Computed values

| Formula | Space group | experimental value | Functional | Remark | Result |
|---|---|---|---|---|---|
| Zn2CoSe3·8H2O | P2_1, #4 | - | r2SCAN+rVV10 | - | volume 11.8 Å³ per atom |
| Mo3Si4N9 | P-6m2, #187 | - | GGA-PBE | - | volume 11.3 Å³ per atom |
| ZnCo4O5 | P-4m2, #115 | - | r2SCAN+U | - | net moment 0.00 μB per atom |
| Li3BeTeBr3 | P3m1, #156 | - | HSE | - | theoretical band gap 3.97 eV |
| NaAl3P2Se2 | P-4m2, #115 | - | r2SCANh | - | volume 23.4 Å³ per atom |
| PdF4 | I41/a | - | HSE | - | theoretical band gap 0.94 eV |
| La4B3N6 | C2/m, #12 | - | r2SCANh | - | density 5.60 g/cm³; energy above competing phases 127 meV/atom |
| lithium nickel oxide (LiNiO2) | C2, #5 | - | r2SCAN+U | - | volume 8.4 Å³ per atom |
| La2CrO2I4 | P-1 | - | r2SCAN+U | - | theoretical band gap 1.47 eV |
| Gd2MgNi2 | P4/mbm | - | r²SCAN | the magnetic order is undecided | largest atomic moment 7.10 μB; size of the spin polarisation at Fermi level 0.0 % |
| CaFeN | P4_2/mmc, #131 | - | r²SCAN | - | density 3.90 g/cm³ |
| sodium ferrite (NaFeO2) | I-42d, #122 | NaFeO2 (β, orthorhombic, Pna21): Néel temperature = 723 K | r2SCAN linear response, Monte Carlo | - | Néel temperature by linear response 941 K |
| K6Mn7Sb3O18 | P-1, #2 | - | r2SCAN+U | - | lead of parallel spins over the best other order -26 meV per magnetic atom |
| double perovskite lanthanum nickel manganite | P2_1/c, #14 | - | r²SCAN | - | energy of formation -2.84 eV per atom |
| RbCaAs | P4/nmm | - | an optimally tuned hybrid with spin-orbit coupling | - | theoretical band gap 2.66 eV |
| Rb2SnO2F2 | I4/mmm, #139 | - | r²SCAN | - | theoretical least direct gap 2.63 eV |